Compound	Space group	System	Theory	Remark	Result
P3Te4Y8Zn	R-3m, rhombohedral	Se-for-P substitution (Se_{P}), 1 out of 6	r2SCAN+SOC	-	density of states N(E) averaged over approximately EF ± 0.4 eV 0.401 states/eV per atom
Au2Cu3Sn	C2, monoclinic	-	DFT (PBEsol)	-	V/N 15.0 Å^3/atom
Mg3BN3	P4/mmm	(110) surface, 8.7 Å film	HSE06 hybrid DFT	-	⟨dNN⟩ 1.740 Å; height difference between the highest and lowest nuclei in the film 6.668 Å; shortest interatomic distance d_min 1.338 Å
NiTa	P4/nmm, tetragonal	-	r2SCAN meta-GGA	-	a 3.139 Å; lattice parameter c 5.785 Å; theoretical density 13.96 g/cc; ⟨dNN⟩ 2.571 Å; shortest interatomic distance d_min 2.571 Å
Cu4O3	I41/amd	Ge substituting for O (site 2 of 2), 16.7% Ge	DFT (PBEsol)	-	density of states N(E) averaged over approximately EF ± 0.4 eV 0.387 states/eV per atom; total spin magnetic moment of the cell 0.000 Bohr magnetons; maximum local spin moment 0.000 Bohr magnetons
As3B5Sb2(100) surface	C2, monoclinic	15.7 Å thick film	HISS	doubtful: it includes the strain energy of another functional's geometry	surface energy γ 1.99 J/m2
AgSSeY	R-3m, rhombohedral	-	HISS	-	CBM effective mass 0.33 m_e
Au3Cu2In(010) surface	Cmmm, orthorhombic	12.9 Å thick film	r2SCAN+SOC	-	work function 4.61 eV
Nb2TiVO8	Imm2	N substituting for O (site 1 of 4), 1 in 24	HSE06 hybrid DFT	-	density of states N(E) averaged over approximately EF ± 0.4 eV 0.165 states/eV per atom; DOS spin polarization near EF 77.15 %; total spin magnetic moment of the cell 8 Bohr magnetons; maximum local spin moment 1.854 Bohr magnetons
Na2BaMgP2O8	P-3	N substituting for O (5-fold site), 1 in 24	DFT-LDA	-	total spin magnetic moment of the cell 1 Bohr magnetons; maximum local spin moment 0.494 Bohr magnetons
HfTe4(110) surface	P4/mcc, tetragonal	18.4 Å thick film	r2SCAN meta-GGA	-	⟨dNN⟩ 2.864 Å; height difference between the highest and lowest nuclei in the film 18.25 Å; shortest interatomic distance d_min 2.721 Å
BBr3Cl2Sc4	C2/m, monoclinic	-	DFT (PBEsol)	-	elastic Debye temperature θD 299.3 K